With r2SCAN+rVV10, we obtain for Cs2Rb2ZnBi2 in R-3m, No. 166 a highest phonon frequency of 263 cm-1, a highest longitudinal phonon frequency at gamma of 263 cm-1, a mean phonon frequency of 64 cm-1, a Debye temperature of the mean phonon frequency of 122 K, a widest phonon gap of 141 cm-1 and a zero point energy of 11.8 meV/atom. Calculations on Ta10Ga6N in P-31m, No. 162 with DFT (r2SCAN) yield a highest phonon frequency of 487 cm-1, a mean phonon frequency of 182 cm-1, a Debye temperature of the mean phonon frequency of 350 K, a widest phonon gap of 177 cm-1, a zero point energy of 33.9 meV/atom and an isochoric specific heat at 298 K of 0.175 J/(g K).